First-principles data

When CdZn(CO3)2 (P-3) is calculated with r²SCAN, the density is 4.76 g/cm3 and the cohesive energy is 5.02 eV/atom. We ran r²SCAN+rVV10 on K3SrB5O10 (P-1, no. 2) and found that its density is 2.76 g/cm3, its ΔE vs. competing phases is 11 meV per atom and its cohesive energy is 6.07 eV/atom. We ran r²SCAN on NaGeBr3 (R-3) and found that its density is 3.45 g/cm3, its ΔE vs. competing phases is 26 meV per atom and its cohesive energy is 2.84 eV/atom. We ran PBEsol on metaboric acid (R3, no. 146) and found that its density is 2.52 g/cm3. In the lab, HBO2 (cubic, P-43n) shows a density of 2.487 g/cm³ (single crystal). When Rh3Zn2Al2 (I4/mmm, no. 139) is calculated with r²SCAN, the density is 8.82 g/cm3, the ΔE vs. competing phases is 22 meV per atom, the cohesive energy is 4.63 eV/atom and the D(EF) is 0.14 per eV per atom. When Ac2Se (P4/nmm, no. 129) is calculated with PBE, the density is 7.74 g/cm3, the ΔE vs. competing phases is 87 meV per atom, the cohesive energy is 4.48 eV/atom and the D(EF) is 1.30 per eV per atom. When MgPt5P (P4/mmm, no. 123) is calculated with r²SCAN, the density is 16.09 g/cm3, the ΔE vs. competing phases is -76 meV per atom, the cohesive energy is 5.43 eV/atom and the D(EF) is 0.39 per eV per atom. We ran r²SCAN on PdH (P63mc) and found that its density is 9.97 g/cm3, its ΔE vs. competing phases is 34 meV per atom, its cohesive energy is 3.27 eV/atom and its D(EF) is 0.23 per eV per atom. As measured, PdH (Fm-3m) has a cohesive energy of 3.29 eV per atom.